DFT results

[PBEsol] Ba3Y2O6 (I4/mmm): m_e* = 1.29 m₀